Compound  Symmetry  System  Method  Result
Ca2PdGa7  P-4m2, #115  -  r2SCAN  atomic volume 19.3 Å^3/atom
Ti2ReTc  Fm-3m, #225  -  r2SCAN  bulk modulus B_0 230 GPa
BaAgO2  P4/mmm, #123  -  PBEsol  density 7.07 g/cc; E_hull (compound itself excluded from the hull) 3 meV atom⁻¹; D(E_F) 0.15 per eV per atom
GaGeO3  P-31m, #162  temperature: 300, mass of: Ga, mass: 300.0  Boltzmann equation in the hybrid HSE06, with Ga's mass set to 300  proportion of lattice thermal conductivity due to interband phonon tunnelling at room temperature (Boltzmann transport, HSE06, modified mass for one element) 1.44 %; 4ph share of the total scattering rate of heat-carrying phonons at room temperature (HSE06 phonon BTE, mass substitution on one element) 4.1 %; MFP above which phonons carry half of the heat at room temperature (HSE06 Boltzmann transport, mass of one element altered) 460.4 nm; κ_lat(300 K) along the a axis from the BTE with HSE06 force constants and mass substitution on one element 21.69 W/m·K; lattice thermal conductivity along the b axis at room temperature from the Boltzmann transport equation in HSE06 with the atomic mass of one element changed 21.69 W/m·K; c-axis κ_L at room temperature (HSE06, phonon BTE, one element's mass modified) 15.93 W/m·K